With r²SCAN, we obtain for an O atom (bonded to 1 In, 1 Ga and 1 Zn; 2.26 Å from the defect) at interstitial H (charge -1; as H on metal; nearest metals Ga at 1.6 Å, Ga at 1.8 Å, Ga at 2.6 Å, Zn at 2.7 Å and Zn at 3.4 Å) in amorphous InGaZnO4 of low density (5.24 g/cm³) (remark: not checked against measurements; a learned potential made the glass; usually not the lowest form at this charge; without the cell's charged background, about 0.2 eV higher per unit of positive charge; with the core hole its sign may differ) an initial-state O 1s binding-energy shift (relative to its element's mean in the defect-free film) of -0.32 eV and an initial-state O 1s binding-energy shift (relative to the same atom without the defect) of -0.22 eV.